DFT results

At the anisotropic Eliashberg theory in r2SCAN level, Y3CO in C2/m (spin-orbit: if heavy) shows an anisotropic Eliashberg T_c (r2SCAN, with any spin-orbit correction) of 0.0 K.
At the anisotropic Eliashberg theory in r2SCAN level, ZnAl4 in I4/m, tetragonal (spin-orbit: if heavy) shows an anisotropic Eliashberg T_c (r2SCAN, with any spin-orbit correction) of 0.7 K.
According to anisotropic Eliashberg theory in r2SCAN, ScZr2Nb5Cu4 in P4/mmm, tetragonal (spin-orbit: if heavy) has an anisotropic Eliashberg T_c (r2SCAN, with any spin-orbit correction) of 9.8 K.
According to anisotropic Eliashberg theory in r2SCAN, ordered Sc1.5Al0.5N in P6_3/mmc, hexagonal has an anisotropic Eliashberg T_c (r2SCAN, with any spin-orbit correction) of 4.3 K.